Simulation summary

| crystal | case | theory | remark | result |
|---|---|---|---|---|
| clean GaAs(110) | reaction Te(C2H5)2(g) → TeC2H5* + C2H5* (dissociative adsorption; TeC2H5 goes to the Ga atom and C2H5 to the As atom) at two bonded surface atoms (bare Ga and bare As), 1.35 nm² cell | transition-state theory on RPBE//r²SCAN+rVV10 | r2SCAN+rVV10 missed its lab check on barriers | log10[k(400 °C)/s⁻¹], starting from the adsorbed state 1.0; log10[k(550 °C)/s⁻¹], starting from the adsorbed state 3.3; log10[k(700 °C)/s⁻¹], starting from the adsorbed state 4.9 |
| OH-terminated α-cristobalite SiO2(101) with 4.9 OH nm⁻² as single silanols | reaction O-GeH3* + NH3 → O-GeH2(NH2)* + H2 (co-reactant's ligand exchange; following O-H* + Ge2H6 → O-GeH3* + GeH4; the grafted Ge is bonded to one O of the surface; GeH3 = germyl), 1.63 nm² cell | transition-state theory on HSE06-D3(BJ)//r²SCAN+rVV10 with a ωB97M-V cluster correction | r2SCAN+rVV10 missed its lab check on barriers | base-10 log of the elementary-step rate constant, in s⁻¹, from the adsorbed initial state at 300 °C -5.6; base-10 log of the elementary-step rate constant, in s⁻¹, from the adsorbed initial state at 400 °C -3.3 |